DFT results

Calculations on AlB3P4 in P-43m, #215 with CHGNet 0.3.0 (machine-learned potential) yield an energy of mixing from BP and AlP in the F-43m structure of 110.3 meV/atom.

Calculations on AlBP2 in P-4m2, #115 with revPBE+D3 (remark: doubtful: the cell and its end members may not have kept one structure) yield an energy of mixing from BP and AlP in the F-43m structure of 252.9 meV/atom.